{"compound": "monoclinic Al5 As5 In1 Sb1", "space_group": "#6", "method": "DFT-r2SCAN", "ΔH_mix relative to InAl5Sb6 (Pm) and InAl5As6 (Pm) [meV per atom]": 23.34}